Calculated properties

Q: What does r²SCAN give for Zr7Te in Fm-3m?
A: The mean Bader atomic volume of zirconium is 21.5 Å^3 and the mean Bader atomic volume of tellurium is 30.3 Å^3.

Q: What does r2SCAN+U give for ZrGeMoO6 in P4_2nm, tetragonal?
A: The mean Bader atomic volume of zirconium is 9.9 Å^3, the mean Bader atomic volume of germanium is 6.2 Å^3, the mean Bader atomic volume of molybdenum is 10.7 Å^3 and the mean Bader atomic volume of oxygen is 12.4 Å^3.

Q: What does r²SCAN give for gold indium oxide (AuInO2) in P6_3/mmc, hexagonal?
A: The mean Bader atomic volume of gold is 22.7 Å^3, the mean Bader atomic volume of indium is 11.8 Å^3 and the mean Bader atomic volume of oxygen is 12.2 Å^3.

Task: estimate the r²SCAN result for ScPt2Au in P4/mmm.
Answer: mean Bader atomic volume of scandium 9.4 Å^3, mean Bader atomic volume of platinum 18.9 Å^3 and mean Bader atomic volume of gold 18.1 Å^3

Q: What does r²SCAN give for the V-Rh-Pt compound VRhPt2 in P4/mmm, tetragonal?
A: The mean Bader atomic volume of vanadium is 9.2 Å^3, the mean Bader atomic volume of rhodium is 14.6 Å^3 and the mean Bader atomic volume of platinum is 16.8 Å^3.

Task: estimate the r²SCAN result for copper indium zirconium sulfide (CuInZrS3) in P2_1/m, monoclinic.
Answer: mean Bader atomic volume of copper 12.2 Å^3, mean Bader atomic volume of indium 27.5 Å^3, mean Bader atomic volume of zirconium 12.5 Å^3 and mean Bader atomic volume of sulfur 26.5 Å^3

Q: What does r²SCAN give for MoFePt2 in I4/mmm?
A: The mean Bader atomic volume of molybdenum is 13.2 Å^3, the mean Bader atomic volume of iron is 10.3 Å^3 and the mean Bader atomic volume of platinum is 17.3 Å^3.

Q: What does r2SCAN+rVV10 give for lanthanum ruthenium platinum chloride (La6Ru2PtCl3) in C2/m, monoclinic?
A: The mean Bader atomic volume of lanthanum is 24.5 Å^3, the mean Bader atomic volume of ruthenium is 30.2 Å^3, the mean Bader atomic volume of platinum is 33.6 Å^3 and the mean Bader atomic volume of chlorine is 30.7 Å^3.

Q: What does r2SCAN+rVV10 give for Ta3Te2 in I4/mmm?
A: The mean Bader atomic volume of tantalum is 16.9 Å^3 and the mean Bader atomic volume of tellurium is 30.5 Å^3.

Task: estimate the r2SCAN+rVV10 result for Rb3Mg2SnCl9 in P-3m1.
Answer: mean Bader atomic volume of rubidium 29.2 Å^3, mean Bader atomic volume of magnesium 5.5 Å^3, mean Bader atomic volume of tin 20.2 Å^3 and mean Bader atomic volume of chlorine 32.3 Å^3

Task: estimate the r²SCAN result for the Mg-Ni-Ir compound Mg8Ni2Ir in C2/m, monoclinic.
Answer: mean Bader atomic volume of magnesium 6.9 Å^3, mean Bader atomic volume of nickel 39.9 Å^3 and mean Bader atomic volume of iridium 52.5 Å^3

Q: What does r2SCAN+rVV10 give for cesium lithium ruthenium bromide (Cs2LiRuBr6) in P-3m1, trigonal?
A: The mean Bader atomic volume of cesium is 37.2 Å^3, the mean Bader atomic volume of lithium is 3.6 Å^3, the mean Bader atomic volume of ruthenium is 14.8 Å^3 and the mean Bader atomic volume of bromine is 35.0 Å^3.

Q: What does r2SCAN+rVV10 give for CaRb3Ge2Cl9 in P-3m1, trigonal?
A: The mean Bader atomic volume of rubidium is 30.7 Å^3, the mean Bader atomic volume of calcium is 12.4 Å^3, the mean Bader atomic volume of germanium is 15.2 Å^3 and the mean Bader atomic volume of chlorine is 33.3 Å^3.

Q: What does r2SCAN+rVV10 give for C12H12Br6N6Re in P-1, triclinic?
A: The mean Bader atomic volume of rhenium is 15.1 Å^3, the mean Bader atomic volume of carbon is 10.3 Å^3, the mean Bader atomic volume of nitrogen is 11.9 Å^3, the mean Bader atomic volume of hydrogen is 5.2 Å^3 and the mean Bader atomic volume of bromine is 36.4 Å^3.

Q: What does r²SCAN give for Gd2HfO5 in Pnma?
A: The mean Bader atomic volume of gadolinium is 14.7 Å^3, the mean Bader atomic volume of hafnium is 11.6 Å^3 and the mean Bader atomic volume of oxygen is 15.3 Å^3.

Q: What does r²SCAN give for LaMg2Ge in P4/mmm?
A: The mean Bader atomic volume of lanthanum is 25.6 Å^3, the mean Bader atomic volume of magnesium is 17.3 Å^3 and the mean Bader atomic volume of germanium is 39.1 Å^3.

Q: What does r²SCAN give for zirconium tin nitride (Zr4SnN3) in P6_3/mmc, hexagonal?
A: The mean Bader atomic volume of zirconium is 13.1 Å^3, the mean Bader atomic volume of tin is 27.0 Å^3 and the mean Bader atomic volume of nitrogen is 12.6 Å^3.

Q: What does r²SCAN give for dysprosium nickel antimonide (DyNiSb) in F-43m, cubic?
A: The mean Bader atomic volume of dysprosium is 16.6 Å^3, the mean Bader atomic volume of nickel is 16.4 Å^3 and the mean Bader atomic volume of antimony is 29.8 Å^3.

Task: estimate the r²SCAN result for Nb5Rh4Pt in P4/mmm.
Answer: mean Bader atomic volume of niobium 13.5 Å^3, mean Bader atomic volume of rhodium 17.6 Å^3 and mean Bader atomic volume of platinum 19.4 Å^3

Task: estimate the r2SCAN+rVV10 result for lanthanum tin selenide (La5Sn2Se2) in Cmce, orthorhombic.
Answer: mean Bader atomic volume of lanthanum 25.8 Å^3, mean Bader atomic volume of tin 36.5 Å^3 and mean Bader atomic volume of selenium 33.8 Å^3

Task: estimate the r²SCAN result for the Ba-Ga-Al compound Ba3Ga2Al4 in C2/m, monoclinic.
Answer: mean Bader atomic volume of barium 30.3 Å^3, mean Bader atomic volume of gallium 34.0 Å^3 and mean Bader atomic volume of aluminum 25.6 Å^3

Q: What does r²SCAN give for Y4N2S3 in Pnnm, orthorhombic?
A: The mean Bader atomic volume of yttrium is 14.7 Å^3, the mean Bader atomic volume of nitrogen is 17.3 Å^3 and the mean Bader atomic volume of sulfur is 30.0 Å^3.

Task: estimate the r2SCAN+rVV10 result for C17H17NO5 in P-1, triclinic.
Answer: mean Bader atomic volume of carbon 9.3 Å^3, mean Bader atomic volume of hydrogen 6.4 Å^3, mean Bader atomic volume of oxygen 16.5 Å^3 and mean Bader atomic volume of nitrogen 10.5 Å^3

Q: What does r²SCAN give for Rh4ZnSi2 in P4/mmm?
A: The mean Bader atomic volume of rhodium is 16.4 Å^3, the mean Bader atomic volume of zinc is 9.0 Å^3 and the mean Bader atomic volume of silicon is 10.0 Å^3.